crystal	space group	case	method	remark	highest-frequency Γ mode without LO–TO splitting [cm⁻¹]
Ga₄Te	P4̄2₁c	-	PET-OMat-S (machine-learned potential)	doubtful: it relaxed to a cell whose proportions differ from the given one's by over 8%; without LO-TO splitting	190
ordered CsCl₀.₅Br₀.₅	P4/mmm	+2.4% biaxial strain parallel to (001)	PET-OMAD-S (machine-learned potential)	without LO-TO splitting	113